Computed values

At the PBEsol ΔSCF on r2SCAN+rVV10 geometries level, a surface Zn atom (bonded to 3 O, and to Cl of the adsorbate; 0.6 Å below the adsorbate-free surface's top heavy atom) beside intact adsorbed ZnCl2 on amorphous InGaZnO4 with 6.9 OH per nm² (coverage 0.86 per nm²) (remark: its lab check passed, but had no case like this; one small patch, and a learned potential made the glass; the surface is metastable, as it has a lower form; a bond of the surface opens) shows a binding energy offset of the zinc 2p3/2 photoemission peak from the substrate's own peak of 0.66 eV.

According to RPBE ΔSCF on r2SCAN+rVV10 geometries, a Zn atom (bonded to 4 O) of gaseous bis(acetylacetonato)zinc (Zn(acac)2) (molecule in isolation) (remark: its lab check passed, but lacked some of these elements) has a core-level Zn 2p3/2 binding-energy shift (relative to Zn bonded to 2 C in gaseous ZnMe2) of -1.65 eV.

According to r2SCAN ΔSCF on r2SCAN+rVV10 geometries, a Zn atom (in C2H5Zn; bonded to C, and to 3 Mo of the surface) of the adsorbed product of the step ZnEt2 → ZnEt* + Et* on clean Mo(110) (coverage 0.89 × 10¹⁴ cm⁻²) (remark: not checked against measurements; the product may have lower forms) has a core-level Zn 2p3/2 binding-energy shift (relative to Zn bonded to 2 C in gaseous ZnEt2, after adding the adsorbate-free surface's work function) of -2.83 eV, an initial-state part of the Zn 2p3/2 shift (relative to Zn bonded to 2 C in gaseous ZnEt2, after adding the adsorbate-free surface's work function) of 0.56 eV and a final-state (screening) part of the Zn 2p3/2 shift (relative to Zn bonded to 2 C in gaseous ZnEt2, after adding the adsorbate-free surface's work function) of -3.39 eV.

At the PBEsol ΔSCF on r2SCAN+rVV10 geometries level, a Zn atom (bonded to 3 Ir of the surface) of the adsorbed product of the step ZnEt* → Zn* + Et* (earlier: ZnEt2 dissociates at its bond to Et) on clean Ir(111) (coverage 0.98 × 10¹⁴ cm⁻²) (remark: not checked against measurements; the product may have lower forms) shows a core-level Zn 2p3/2 binding-energy shift (relative to Zn bonded to 2 C in gaseous ZnEt2, after adding the adsorbate-free surface's work function) of -1.62 eV.